Calculated properties

Calculations on chlorine at a substitutional site (Cl$_{Si}$) in silicon (Si) (charge +2, spin 1/2, about C2v symmetry, nucleus: Si with 4 Si at 2.35 to 2.36 Å, 3.89 Å from the atom with the most spin, mean of 2 alike) with HSE06 (remark: the isotropic part lacks core polarization) yield a ²⁹Si isotropic hyperfine coupling constant of -9.24 MHz and an anisotropic part b of the silicon-29 hyperfine interaction (where A∥ = a + 2b) of -0.81 MHz.
Calculations on the fluorine–fluorine complex (F$_{O}$–F$_{O}$) in alpha-quartz silica (charge -1, spin 1/2, about C1 symmetry, nucleus: Si with 3 O at 1.65 to 1.68 Å and 1 Si at 2.35 Å, 2.35 Å from the atom with the most spin) with PBEsol on HSE06 geometries (remark: this charge is never the stable one; the isotropic part lacks core polarization) yield a ²⁹Si isotropic hyperfine coupling constant of -507 MHz and an anisotropic part b of the silicon-29 hyperfine interaction (where A∥ = a + 2b) of -21.8 MHz.
Calculations on a chromium substitutional on silicon (Cr$_{Si}$) in β-silicon nitride (P6$_{3}$/m) (charge -2, spin 2, about Cs symmetry, nucleus: Si with 4 N at 1.64 to 1.76 Å, 3.08 Å from the atom with the most spin, mean of 2 alike) with DD-PBE0 on HSE06 geometries (remark: the isotropic part lacks core polarization) yield a ²⁹Si isotropic hyperfine coupling constant of -7.33 MHz and an anisotropic part b of the silicon-29 hyperfine interaction (where A∥ = a + 2b) of -0.51 MHz.
With DD-PBE0 on HSE06 geometries, we obtain for a vacancy on the carbon sublattice (V$_{C}$) in 4H-silicon carbide (4H polytype, charge +1, spin 1/2, on the quasi-cubic site of C, about Cs symmetry, nucleus: Si with 3 C at 1.86 to 1.91 Å, 3.04 Å from the atom with the most spin) (remark: the isotropic part lacks core polarization) a ²⁹Si isotropic hyperfine coupling constant of -94.4 MHz and an anisotropic part b of the silicon-29 hyperfine interaction (where A∥ = a + 2b) of -13.3 MHz.